Computed values

Q: What does r2SCAN+rVV10 give for a surface F atom (bonded to Hf, and to Al of the adsorbate; 0.5 Å below the adsorbate-free surface's top heavy atom) beside intact adsorbed AlMe2Cl on fluorinated monoclinic HfO2(-111), with 18.3 F per nm² (coverage 0.76 per nm²) (remark: the surface is metastable, as it has a lower form; a bond of the surface opens)?
A: The F-Hf bond distance is 2.03 Å and the F–Al bond length to the adsorbate is 1.85 Å.